LAK on r2SCAN geometries predicts that F-43m AlP containing 7.6×10²⁰ cm⁻³ of Ge_P defects (3.12% of P sites) (periodic array of neutral dopants, at the undoped r2SCAN lattice, site symmetry -43m, no spin-orbit coupling) (remark: not checked against measurements; another form is close in energy, and other methods may prefer it; its carriers are neither clearly free nor bound; the valence band edge is ill-defined) has a calculated mean energy of the majority-spin Ge p level in the gap (above the valence band edge) of 0.01 eV, a calculated bottom of the majority-spin Ge p level in the gap (above the valence band edge) of -0.19 eV, a calculated top of the majority-spin Ge p level in the gap (above the valence band edge) of 0.17 eV, a filling of the majority-spin Ge p level in the gap of 100 % and a share on Ge of the majority-spin Ge p level in the gap of 30 %.